First-principles data

We ran HSE06 on a La substitutional on Al in sapphire (Al2O3) (charge +1, spin 1/2, about C1 symmetry, nucleus: Al with 6 O at 1.84 to 1.98 Å, 1.88 Å from the atom with the most spin) (remark: the isotropic part lacks core polarization) and found that its isotropic ²⁷Al hyperfine coupling a is -11.0 MHz and its axial ²⁷Al hyperfine coupling b (A∥ = a + 2b) is 0.74 MHz. When a defect pair of a C substitutional on N and a N vacancy in wurtzite AlN in P63mc, #186 (charge -1, spin 1/2, about Cs symmetry, nucleus: Al with 2 N at 1.90 Å and 1 C at 1.92 Å, 3.15 Å from the atom with the most spin) is calculated with r²SCAN on HSE06 geometries (remark: the isotropic part lacks core polarization), the isotropic ²⁷Al hyperfine coupling a is 186 MHz and the axial ²⁷Al hyperfine coupling b (A∥ = a + 2b) is 12.5 MHz.